Computed values

crystal	space group	case	method	remark	result
P in place of Mo at the coincidence heterointerface of tetragonal MoSi₂(110) and Si-terminated zinc-blende (3C) SiC(111)	-	0.71 nm² of interface per solute atom, surface cell ratio 4:9, relative rotation 0.1°, residual SiC strain -2% / -2.3%	RPBE	the same calculation in r2SCAN missed its lab check; an idealized interface, with no sites tried inside the SiC	ΔW_sep per solute atom (Rice-Wang), solute on the MoSi₂ fracture surface, negative for embrittlement -1.07 eV
4H-carborundum	#186	barium on the carbon site, 4H polytype, hexagonal carbon site, q = +2, 2 unpaired spins, without phonon-carrier scattering, orientation-averaged	r2SCAN + T-matrix and Boltzmann transport	this method missed its lab check on dopants that give free carriers; the defect's scattering is probably a little low; leaves out scattering by the defect's spin or reorientation; rough, as it's largely extrapolated to long waves	lattice thermal conductivity κL (300 K, 1e21 defects/cm³) 36.4 W/m·K
a free-standing (001) film of 6 cation layers cut from polar orthorhombic (Pca21) HfO2	-	polar axis c, 1×2 cell, with 2 × (OH⁻ added on the positive face and H⁺ added on the negative face), doped with 2 N for O and 1 O vacancy per 52 Å² cell, dopants in the outermost cation layer at the polarization's negative face	r2SCAN+rVV10	this method missed its lab check; the doped film is only metastable with the dopants in the middle; includes a rearrangement of a face with the dopants in the middle	seg. energy w.r.t. film centre (negative = favourable) -1.053 eV per N
Ti3SiC2	P63/mmc	Be on Si's site	RPBE on r2SCAN geometries	not checked against measurements	heat of solution of beryllium (references: bulk Be and bulk Si) 1.15 eV
titanium monosilicide	#62	I trapped at a vacancy of Si, I neighbouring 7 Ti and 3 Si, vacancy creation included, I from HI precursor giving off H₂, Si removed to its elemental phase	r2SCAN+rVV10 on rescaled r2SCAN geometries	not checked against measurements	solution energy E_sol excluding zero-point energy 4.28 eV; solution energy including r2SCAN zero-point energy 4.31 eV
AgCl(100)	-	reaction Ag(OCH3)* → Ag vacancy + Ag(OCH3)(g) at a top Ag atom (originally bonded to 4 Cl), 1.81 nm² cell	HSE06-D3(BJ)//r2SCAN+rVV10	not checked against measurements; the whole slab distorted, so it may not be the real surface	desorption energy of the etching product 2.95 eV
zinc-blende GaAs	F-43m	F on As's site, net spin 1 μB at charge +1 and 0 μB at charge 0	DD-r2SCAN	one charge is never the lowest (negative U); it has rearranged away from the named sites	E(+/0) - E_VBM 0.33 eV; E_CBM - E(+/0) 1.02 eV
Si-O bond breaking by acid hydrolysis (H₃O⁺, aqueous) in the Si(OSiH₃)F₂-OSiH₃ cluster model of SiO₂	-	no extra explicit H2O, [etchant] = 1 M, associative mechanism	PBE0-D3(BJ)/SMD//B3LYP-D4	this method missed its lab check; with so few waters the barrier may be far off	Gibbs energy of activation at 25 °C taken as the largest increase from the reactants or any preceding minimum 105.1 kJ/mol; common logarithm of the transition-state theory (TST) rate per bond per second in 1 molar etchant at 25 °C -5.6
S-doped AlSb (F-43m, 5.4×10²⁰ cm⁻³, 3.12% of Sb sites substituted)	-	regular array of uncharged dopant atoms, r2SCAN+rVV10-optimized cell of the undoped host, spin-orbit effects omitted	DFT-r2SCAN	not checked against measurements; its carriers are neither clearly free nor bound	ΔE_VBM (doped minus undoped, host cores aligned) -0.052 eV; spectral weight retained by the valence band edge 95 %; atom-projected weight of S at the valence band edge EV 0.6 %
amorphous indium gallium oxide with an atomic In:Ga ratio of 1:5	-	Ga atom (neighbours O at 1.82, 1.83, 1.85 and 1.87 Å; nearest metal Ga at 3.03 Å), defect-free quenched configuration #4	HSE06 ΔSCF on r2SCAN geometries	not checked against measurements; a learned potential made the glass	Ga 2p BE shift vs. mean Ga BE of the defect-free film -0.01 eV
clean Si(111)-(2×2) adatom reconstruction	-	reaction Si2Cl6(g) → SiCl3* + SiCl3* (dissociative adsorption; SiCl3 goes to the Si rest atom and SiCl3 to the Si adatom) at an adatom and the nearest rest atom (bare Si and bare Si), A = 1.54 nm² per surface cell	r2SCAN+rVV10	-	change in the product's energy relative to the separated reactants on including ZPE 0.05 eV
Si DB (N_3 back-bonds) with added S near the SiO₂/Si₃N₄ interface	-	6.8 Å from interface 1 on the amorphous Si₃N₄ side	HISS	one site in one model; a metastable level in HSE06; the glass itself may hold the carrier; a lower structure may be missing; the passivant also bonds to other atoms; its rebonding leaves an atom further out short of a bond; the same calculation in HSE06 missed its lab check	E(+2/+1) − EV, with EV of amorphous Si₃N₄ 0.12 eV